We ran r²SCAN on Fe4GaAl3 (P4/mmm) and found that its mass density is 6.07 g/cm3, its formation energy ΔEcp relative to the most competing phases is 5 meV per atom, its cohesive energy of the solid is 4.25 eV per atom and its total DOS at the Fermi energy is 0.21 per eV per atom. When In7Sb25S48 (Cm) (spin-restricted) is calculated with HSE06+D3, the mass density is 4.58 g/cm3. When Th5AsSe4 (Immm) is calculated with r2SCAN+rVV10, the mass density is 9.85 g/cm3, the formation energy ΔEcp relative to the most competing phases is 2 meV per atom, the cohesive energy of the solid is 6.29 eV per atom and the total DOS at the Fermi energy is 0.65 per eV per atom. We ran r2SCAN+rVV10 on UTaC2 (R-3m) and found that its mass density is 14.33 g/cm3, its formation energy ΔEcp relative to the most competing phases is -79 meV per atom, its cohesive energy of the solid is 8.06 eV per atom and its total DOS at the Fermi energy is 0.67 per eV per atom. When tetradymite-type Sb2Te2Se (R-3m) is calculated with r2SCAN+rVV10, the mass density is 6.18 g/cm3 and the cohesive energy of the solid is 2.86 eV per atom. When Li2C2N8·2H2O (P-1) is calculated with r2SCAN+D4, the mass density is 1.73 g/cm3 and the formation energy ΔEcp relative to the most competing phases is 184 meV per atom. When Sr3Al2O6 (P2_1/c) is calculated with r2SCAN+rVV10, the mass density is 3.79 g/cm3, the formation energy ΔEcp relative to the most competing phases is 104 meV per atom and the cohesive energy of the solid is 5.92 eV per atom. We ran r²SCAN on Ti4GeSi3 (P2_1/m) and found that its mass density is 4.81 g/cm3, its formation energy ΔEcp relative to the most competing phases is 14 meV per atom, its cohesive energy of the solid is 5.33 eV per atom and its total DOS at the Fermi energy is 0.23 per eV per atom. We ran r²SCAN on La3Ni4Si4 (Immm) and found that its mass density is 6.24 g/cm3, its formation energy ΔEcp relative to the most competing phases is 12 meV per atom, its cohesive energy of the solid is 5.22 eV per atom and its total DOS at the Fermi energy is 0.79 per eV per atom. When SrCd2P2 (P-3m1) is calculated with r²SCAN, the mass density is 5.18 g/cm3, the formation energy ΔEcp relative to the most competing phases is -92 meV per atom and the cohesive energy of the solid is 2.89 eV per atom. When ScZr3Sb2 (I4mm) is calculated with r²SCAN, the mass density is 6.82 g/cm3, the formation energy ΔEcp relative to the most competing phases is 3 meV per atom, the cohesive energy of the solid is 5.16 eV per atom and the total DOS at the Fermi energy is 0.92 per eV per atom. When Y4Pt3Ga (Pm) is calculated with r²SCAN, the mass density is 9.31 g/cm3, the formation energy ΔEcp relative to the most competing phases is 24 meV per atom, the cohesive energy of the solid is 5.73 eV per atom and the total DOS at the Fermi energy is 0.61 per eV per atom. When Mn3Al9Si (P63/mmc) is calculated with r²SCAN, the mass density is 3.91 g/cm3, the formation energy ΔEcp relative to the most competing phases is -19 meV per atom, the cohesive energy of the solid is 3.83 eV per atom and the total DOS at the Fermi energy is 0.38 per eV per atom. When TiSn2 (Fddd) is calculated with r2SCAN+rVV10, the mass density is 7.15 g/cm3, the formation energy ΔEcp relative to the most competing phases is 36 meV per atom, the cohesive energy of the solid is 4.21 eV per atom and the total DOS at the Fermi energy is 0.69 per eV per atom. We ran r2SCAN+rVV10 on BaIn2Al2 (I4/mmm) and found that its mass density is 5.32 g/cm3, its formation energy ΔEcp relative to the most competing phases is 4 meV per atom, its cohesive energy of the solid is 3.40 eV per atom and its total DOS at the Fermi energy is 0.20 per eV per atom. We ran r²SCAN on NaBrO2 (P2_1/c) and found that its mass density is 3.33 g/cm3, its formation energy ΔEcp relative to the most competing phases is 323 meV per atom and its cohesive energy of the solid is 2.60 eV per atom.